Relaxed structures from a DFT study of interstitial H near the interface of Al2O3 on Al0.25Ga0.75N(0001)

They can include metastable forms and reference structures, such as a clean host or a free molecule. Learned potentials proposed many of the starting structures, and made any amorphous part.

A periodic cell (Al142Ga112H9N150O158, charge -1), relaxed in HSE06:
571
Lattice="11.037 11.47 0 -11.92 11.47 0 -0.3357 -0.4538 23.5157" pbc="T T T"
N -8.4 12.363 0.012
N 3.05 12.356 0.022
N 2.553 4.008 0.083
N -0.523 4.796 0.071
N -3.637 5.495 0.074
N 0.803 10.096 0.07
N 5.138 14.645 0.051
N -6.33 14.658 0.059
N 2.091 15.464 0.127
N -0.959 16.261 0.129
N -4.058 16.97 0.096
N 0.372 21.539 0.102
N 0.371 1.679 0.194
N 4.733 6.31 0.25
N -4.554 8.591 0.192
N 6.934 8.598 0.203
N -0.081 13.151 0.215
N -3.18 13.87 0.177
N 8.288 13.87 0.153
N 4.27 17.751 0.218
N 1.745 7.089 0.28
N -1.432 7.842 0.319
N -7.527 9.311 0.284
N 3.952 9.339 0.263
N -2.363 10.921 0.335
N 9.126 10.923 0.335
N -5.375 11.633 0.332
N 6.099 11.634 0.328
N 1.298 18.542 0.303
N -1.869 19.308 0.348
Ga -0.988 3.016 0.724
Al -6.732 12.934 0.734
Al 4.735 12.926 0.731
Ga 1.744 13.646 0.732
Ga -9.719 13.663 0.689
Ga -4.56 15.193 0.699
Ga 6.912 15.188 0.684
Ga 1.226 5.249 0.764
Ga -1.893 5.99 0.784
Ga -4.937 6.762 0.783
Ga 0.358 8.35 0.845
Ga -8.896 10.631 0.759
Ga 2.565 10.625 0.764
Ga -0.522 11.338 0.813
Ga -1.434 14.476 0.769
Ga -7.598 15.943 0.763
Ga 3.882 15.927 0.775
Ga 0.787 16.718 0.817
Ga -2.335 17.467 0.827
Ga -5.362 18.24 0.802
Ga -0.95 22.811 0.807
Al 3.491 7.582 0.858
Ga -2.806 9.087 0.895
Ga 8.678 9.097 0.907
Al -5.809 9.834 0.867
Al 5.671 9.837 0.869
Al -3.631 12.188 0.89
Al 7.85 12.192 0.88
Al 3.048 19.033 0.868
Ga -0.079 19.811 0.88
N -0.961 2.972 2.69
N 4.316 4.494 2.729
N 1.24 5.303 2.736
N -4.959 6.799 2.741
N 3.397 7.566 2.744
N -8.923 10.672 2.725
N 2.548 10.67 2.727
N -6.744 12.867 2.68
N 4.726 12.863 2.678
N -9.762 13.644 2.683
N 1.709 13.638 2.709
N -1.403 14.44 2.722
N -4.52 15.198 2.701
N 6.954 15.196 2.688
N 3.871 15.957 2.736
N -1.867 6.013 2.751
N 6.529 6.802 2.756
N 0.391 8.308 2.791
N -2.754 9.089 2.815
N 8.727 9.091 2.825
N -5.817 9.891 2.756
N 5.659 9.892 2.756
N -0.533 11.371 2.758
N 10.952 11.373 2.752
N -3.677 12.153 2.77
N 7.8 12.153 2.761
N 0.798 16.769 2.771
N -2.304 17.482 2.782
N 2.956 19.025 2.752
N -0.047 19.773 2.816
Ga 0.37 1.705 3.336
Ga 2.547 3.979 3.329
Ga -3.645 5.503 3.348
Ga -7.61 9.367 3.347
Al -5.418 11.654 3.341
Al 6.061 11.655 3.337
Al -8.477 12.408 3.329
Al 2.998 12.4 3.34
Ga 8.298 13.949 3.341
Ga -6.283 14.668 3.32
Ga 5.197 14.662 3.319
Ga -0.526 4.748 3.361
Ga 4.752 6.286 3.35
Al 1.678 7.042 3.365
Ga -1.411 7.803 3.373
Ga -4.525 8.578 3.405
Ga 6.954 8.582 3.412
Ga 3.865 9.369 3.351
Ga 0.806 10.114 3.397
Ga -2.317 10.887 3.395
Ga 9.166 10.893 3.389
Ga -0.078 13.165 3.362
Ga -3.186 13.945 3.361
Ga 2.107 15.443 3.353
Ga -0.969 16.215 3.394
Ga -4.086 16.972 3.368
Ga 4.312 17.75 3.358
Al 1.241 18.509 3.388
Ga -1.852 19.275 3.392
Ga 0.372 21.589 3.395
N -5.4 11.649 5.244
N 6.075 11.649 5.239
N -8.517 12.371 5.25
N 0.312 1.725 5.3
N -2.698 2.478 5.304
N 2.541 3.979 5.288
N -0.554 4.708 5.328
N -3.67 5.545 5.306
N -6.686 6.313 5.316
N 4.791 6.316 5.312
N 1.661 7.036 5.268
N -1.447 7.838 5.328
N -7.639 9.386 5.299
N 3.835 9.388 5.303
N -10.653 10.127 5.342
N 0.821 10.126 5.345
N -2.309 10.838 5.35
N 9.17 10.839 5.343
N 2.958 12.367 5.258
N -0.133 13.191 5.321
N -3.14 13.946 5.322
N -6.278 14.686 5.281
N 5.199 14.684 5.279
N 2.098 15.445 5.305
N -4.111 17.013 5.323
N 1.222 18.501 5.284
N -1.888 19.306 5.341
N -4.492 8.562 5.357
N 6.985 8.563 5.363
N -0.994 16.175 5.353
Ga -0.09 -0.077 5.948
Ga 2.094 2.196 5.933
Al -0.976 2.96 5.931
Ga -4.066 3.736 5.907
Ga 4.315 4.507 5.884
Ga 1.219 5.254 5.938
Ga -1.877 6.026 5.911
Al -4.95 6.806 5.908
Al 6.526 6.805 5.912
Ga -8.051 7.583 5.917
Ga 3.424 7.581 5.912
Ga 0.343 8.326 5.932
Al -2.747 9.084 5.93
Al 8.732 9.085 5.928
Ga -5.848 9.869 5.913
Ga 5.628 9.87 5.912
Al -8.927 10.634 5.916
Al 2.546 10.632 5.924
Ga -3.637 12.15 5.928
Ga 7.841 12.152 5.913
Ga -6.746 12.902 5.897
Ga 4.73 12.9 5.896
Ga 1.65 13.662 5.95
Ga -4.51 15.203 5.922
Ga 3.875 15.976 5.891
Ga -2.318 17.495 5.929
Ga -0.095 19.797 5.934
Ga -0.535 11.387 5.965
Al -1.42 14.427 5.954
Ga 0.779 16.722 5.959
N -0.987 2.906 7.844
N 4.263 4.497 7.827
N -4.95 6.811 7.796
N 6.525 6.805 7.801
N -2.731 9.099 7.828
N 8.748 9.094 7.822
N -8.91 10.61 7.815
N 2.559 10.609 7.825
N -6.762 12.919 7.85
N 4.709 12.918 7.848
N 3.82 15.97 7.832
N -0.061 -0.05 7.905
N 2.053 2.231 7.913
N -4.049 3.705 7.861
N 1.245 5.229 7.916
N -1.867 6.016 7.854
N -8.051 7.625 7.87
N 3.427 7.622 7.868
N 0.342 8.317 7.883
N -5.896 9.879 7.861
N 5.578 9.878 7.859
N -0.505 11.42 7.924
N -3.641 12.177 7.888
N 7.834 12.176 7.872
N 1.608 13.7 7.928
N -1.429 14.376 7.865
N -4.49 15.171 7.875
N 0.803 16.698 7.934
N -2.306 17.481 7.87
N -0.097 19.784 7.881
Al -2.739 2.451 8.441
Ga -6.724 6.302 8.413
Ga 4.749 6.295 8.416
Ga -4.523 8.621 8.441
Ga 6.955 8.618 8.431
Ga -6.302 14.709 8.443
Ga 5.177 14.709 8.431
Al 0.324 1.69 8.525
Al 2.565 3.974 8.469
Ga -0.579 4.721 8.488
Ga -3.642 5.527 8.462
Ga 1.671 7.055 8.502
Ga -1.427 7.794 8.505
Al -7.624 9.381 8.466
Al 3.849 9.38 8.465
Ga -10.669 10.095 8.516
Ga 0.802 10.095 8.537
Ga -2.29 10.886 8.502
Ga 9.19 10.884 8.478
Ga -5.425 11.664 8.503
Ga 6.05 11.666 8.493
Ga -8.527 12.394 8.498
Ga 2.946 12.394 8.509
Al -0.12 13.161 8.548
Al -3.18 13.921 8.465
Al 2.123 15.443 8.483
Ga -1.019 16.188 8.514
Ga -4.084 16.992 8.47
Ga 1.233 18.526 8.511
Ga -1.864 19.263 8.505
N -2.721 2.471 10.322
N -6.715 6.285 10.332
N 4.757 6.271 10.341
N -3.158 13.944 10.348
N 2.639 3.987 10.379
N -3.676 5.541 10.412
N -4.549 8.704 10.377
N 6.928 8.697 10.364
N -7.628 9.417 10.363
N 3.843 9.417 10.363
N -2.272 10.884 10.449
N 9.205 10.875 10.418
N -6.332 14.746 10.38
N 5.146 14.746 10.365
N 2.199 15.455 10.393
N -4.115 17.007 10.419
N 0.291 1.68 10.476
N -0.617 4.702 10.454
N 1.683 7.032 10.477
N -1.426 7.761 10.453
N -10.625 10.042 10.47
N 0.842 10.045 10.503
N -5.468 11.679 10.465
N 6.003 11.681 10.454
N -8.557 12.364 10.463
N 2.912 12.366 10.478
N -0.153 13.155 10.498
N -1.053 16.169 10.486
N 1.245 18.502 10.485
N -1.86 19.229 10.453
Ga -4.09 3.72 10.899
Ga 1.218 5.203 10.878
Ga 6.494 6.865 10.949
Ga -4.531 15.189 10.927
Ga 0.783 16.675 10.901
Ga 2.078 2.23 11.037
Al -1.039 2.935 11.009
Al 4.363 4.558 11.004
Ga -4.982 6.872 10.964
Ga -7.99 7.602 10.972
Ga 3.485 7.599 10.965
Ga -2.739 9.108 11.007
Ga 8.738 9.104 10.988
Al -5.895 9.914 10.999
Al 5.587 9.909 10.974
Ga 7.833 12.153 11.028
Ga -6.806 12.986 11.03
Ga 4.666 12.993 11.025
Al 3.929 16.039 10.982
Al -8.933 10.606 11.097
Al 2.543 10.606 11.111
Ga -11.989 11.271 11.145
Ga -3.648 12.16 11.059
Ga 1.628 13.705 11.069
Al -1.48 14.404 11.055
Ga -1.95 6.011 11.175
Ga 0.33 8.257 11.15
Ga -0.511 11.289 11.184
Ga -2.389 17.482 11.18
Ga -0.106 19.737 11.152
H 7.886 12.147 12.56
H -3.61 12.184 12.598
O 1.105 4.993 12.704
O 6.59 7.331 12.714
O -4.877 7.36 12.726
O -6.167 9.919 12.739
O 5.339 9.901 12.716
O 6.856 14.848 12.73
O 4.275 16.252 12.744
O 0.708 16.463 12.731
O -1.111 3 12.826
O -7.609 7.483 12.774
O 3.873 7.49 12.766
O -2.413 8.961 12.828
O -7.194 13.485 12.845
O 4.257 13.526 12.834
O -4.619 14.843 12.757
O -7.243 16.209 12.79
O -2.872 20.406 12.805
O 1.891 2.444 12.942
O -8.91 10.797 12.889
O 2.588 10.8 12.91
O -1.549 14.45 12.878
O -0.684 22.094 12.909
O -2.478 6.114 13.01
O 0.224 7.878 13.05
O -0.249 10.731 12.986
O 1.401 13.902 12.985
O -2.926 17.568 13.018
O -0.214 19.334 13.053
Al -3.773 19.099 13.549
Al 0.499 3.525 13.604
Al -3.319 7.647 13.572
Al 5.215 14.879 13.617
Al -2.754 2.879 13.711
Al -6.163 8.297 13.698
Al 5.327 8.286 13.687
Al -6.26 14.835 13.66
Al 0.035 15.038 13.674
Al 3.972 6.06 13.801
Al 0.805 6.364 13.786
Al 4.164 10.716 13.808
Al -3.211 14.318 13.774
Al 3.529 17.517 13.808
Al 0.38 17.84 13.798
Al -7.356 10.732 13.85
Al -1.365 20.647 13.93
Al -0.911 9.203 13.954
Al -8.612 13.61 13.98
Al 2.849 13.654 13.986
Al -10.41 11.186 14.136
Al 1.115 11.178 14.197
O 8.141 12.759 14.531
O -0.382 5.384 14.63
O 2.389 6.177 14.634
O -3.271 12.735 14.627
O -0.821 16.816 14.601
O 0.25 0.917 14.712
O 6.965 8.542 14.739
O 1.95 17.671 14.668
Al -2.147 5.705 14.815
O -4.523 8.564 14.764
O 5.035 11.898 14.784
O 3.667 15.034 14.837
Al -2.602 17.173 14.821
O -6.375 6.773 14.908
O 5.095 6.792 14.906
O -7.256 9.291 14.865
O 4.254 9.309 14.857
O -6.459 11.882 14.854
O -7.767 14.895 14.925
O -2.483 3.953 15.03
O -1.907 7.604 15.001
O -8.904 12.159 14.98
O 2.593 12.2 15.012
O -2.322 19.076 14.989
O 0.73 9.666 15.123
O -2.02 10.197 15.123
O 9.441 10.2 15.062
Al 9.618 11.931 15.124
O -0.046 12.278 15.058
O -5.212 14.365 15.079
O 6.197 14.41 15.078
O -2.907 15.421 15.07
O 0.258 21.205 15.144
O 0.85 3.38 15.321
Al -1.791 11.921 15.267
Al -4.933 12.541 15.446
Al 6.542 12.573 15.396
O 0.386 14.819 15.402
O -3.957 5.857 15.546
O -4.421 17.311 15.548
Al 7.998 9.534 15.816
Al -3.485 9.543 15.855
Al -4.977 7.237 16.012
Al 6.502 7.239 16.005
Al -3.99 4.139 16.179
Al -4.444 15.597 16.2
Al 0.473 1.894 16.303
Al -0.086 4.716 16.35
O 7.214 10.995 16.331
Al 4.025 12.239 16.341
Al -0.574 16.202 16.333
Al 2.357 6.359 16.408
O -4.242 11.013 16.409
Al -7.499 12.244 16.434
Al 1.877 17.858 16.442
Al 4.024 9.039 16.546
O -1.239 1.31 16.632
Al -7.472 9.025 16.557
Al 0.086 13.397 16.554
Al 3.892 15.358 16.58
O -9.021 8.149 16.745
O 2.506 8.118 16.703
Al -7.639 15.258 16.685
O -1.72 5.667 16.831
Al 0.982 9.117 16.768
O -1.635 12.756 16.787
O -2.188 17.17 16.812
Al 0.534 20.722 16.812
O 0.757 6.122 16.895
Al -1.845 7.454 16.934
O 0.275 17.593 16.893
Al -2.261 18.958 16.924
O -3.504 8.175 16.996
H -10.525 12.257 17.031
O 5.678 12.797 17.006
O -3.93 19.649 16.969
O -5.821 12.811 17.052
O 3.362 13.762 17.132
O -6.193 7.931 17.219
O 5.313 7.969 17.215
O -6.013 15.829 17.246
O 5.478 15.89 17.232
O 3.31 5.175 17.27
O -0.674 8.769 17.298
O -7.54 10.639 17.308
O 3.935 10.672 17.283
O -8.232 13.697 17.327
O 2.818 16.619 17.288
O -1.115 20.284 17.324
O -0.112 3.307 17.525
O -2.985 3.684 17.644
O -0.665 14.877 17.556
O -3.439 15.181 17.681
Al -1.861 2.36 17.903
Al 6.695 11.726 17.868
Al -4.789 11.765 17.935
O 1.052 12.807 17.991
Al -2.327 13.856 17.962
O 1.559 9.824 18.353
O -9.923 9.856 18.441
Al -2.366 5.189 18.575
O 8.041 12.506 18.559
Al -2.836 16.723 18.562
O -3.451 12.568 18.652
Al 2.832 13.719 18.816
O -1.737 7.105 18.859
Al -6.413 7.562 18.944
Al 5.082 7.618 18.941
O -2.186 18.574 18.857
Al -1.183 9.216 18.972
Al -1.626 20.709 19.005
O -5.554 10.666 19.078
O 5.893 10.702 19.066
Al 1.072 11.403 19.096
Al -8.667 13.737 19.135
Al -6.011 16.024 19.054
Al 5.451 16.005 19.051
O -2.78 10.011 19.222
O 8.687 10.004 19.244
Al -7.356 10.515 19.231
Al 4.077 10.584 19.204
O -0.636 10.938 19.175
O 1.662 15.066 19.215
Al 2.478 16.697 19.244
O -1.086 22.416 19.249
O 1.506 1.647 19.283
Al 0.435 3.107 19.346
O 2.206 3.814 19.298
Al 2.954 5.363 19.253
O 4.69 5.952 19.302
O 1.696 6.648 19.343
O -7.741 8.699 19.27
O 3.742 8.754 19.259
Al -10.408 11.397 19.32
Al -0.171 14.828 19.335
O 4.208 17.372 19.31
O 1.238 18.032 19.356
O -1.077 2.106 19.484
O -0.808 4.803 19.504
Al 1.934 8.418 19.536
O 2.948 12.006 19.46
O -1.384 13.536 19.488
O 4.351 14.652 19.535
O -1.275 16.309 19.504
Al 1.5 19.837 19.543
O -3.946 5.098 19.573
O -8.366 11.919 19.56
Al -2.087 11.858 19.565
Al 9.369 11.88 19.57
O -7.037 14.675 19.609
O -4.381 16.599 19.592
Al -0.167 6.548 19.668
Al -4.351 9.574 19.718
Al 7.104 9.63 19.744
Al -0.625 18.04 19.693
O -4.99 7.994 19.809
O 6.498 8.036 19.82
O 0.114 8.454 19.969
O -0.325 19.889 19.978
O 1.135 11.138 21.018
O -10.265 11.006 21.129
O 0.551 3.476 21.234
O 3.049 5.151 21.239
O 3.982 10.548 21.189
O 6.266 13.456 21.23
O 0.104 14.987 21.223
O 2.599 16.503 21.181
O -7.43 10.45 21.261
O -2.624 11.992 21.3
O 8.82 11.989 21.297
O -5.183 13.464 21.277
O -0.652 6.291 21.437
O -9.421 8.494 21.378
O 2.051 8.622 21.354
O -8.485 13.694 21.373
O 2.961 13.671 21.433
Al 4.783 14.316 21.42
Al -6.653 14.35 21.445
O 5.349 16.134 21.432
O -2.563 3.766 21.48
Al -3.891 5.038 21.513
O -4.232 9.654 21.491
O 7.227 9.688 21.515
Al -8.663 11.808 21.529
O -2.98 15.241 21.497
O -6.109 16.185 21.486
Al -4.322 16.525 21.533
O -1.107 17.75 21.465
Al -0.879 4.447 21.6
O -3.459 6.833 21.607
O -6.644 7.525 21.616
O 4.832 7.586 21.621
O -1.457 9.197 21.641
Al 0.464 9.526 21.63
Al 2.733 11.848 21.553
O -3.901 18.321 21.623
Al 2.253 3.605 21.674
Al -1.323 15.932 21.723
O -1.891 20.65 21.656
Al 0.057 20.918 21.683
Al -4.853 7.98 21.759
Al 6.629 8.003 21.767
Al -3.567 13.508 21.797
Al 7.887 13.511 21.768
Al 1.796 15.021 21.756
Al 4.489 5.844 21.905
Al -7.807 8.869 21.935
Al 3.672 8.941 21.91
Al 4.026 17.262 21.864
Al -1.841 7.449 22.003
Al -2.734 10.388 22.03
Al 8.754 10.388 22.029
Al -2.289 18.92 22.036
H 0.034 1.208 22.69
H -0.426 12.678 22.711
H 1.392 6.661 22.777
H -5.695 11.152 22.824
H 5.793 11.161 22.819
H 0.937 18.12 22.8
